Crystal; Space group; System; Method; Result
cubic Cr1 H6 Mg1 Sc1; F-43m; double counting: fixed, bands: r2scan, kelvin: 600; r²SCAN+DMFT at 600 K with a fixed double counting; DMFT magnetic-ion character of the band-edge states (lesser of the two edge values, 0 if there is no gap or a broad band defines it) 0.00 %
sarcopside-type nickel phosphate; P21/c; -; r²SCAN+U; "G-modulus 63 GPa; modulus of elasticity in tension 160 GPa"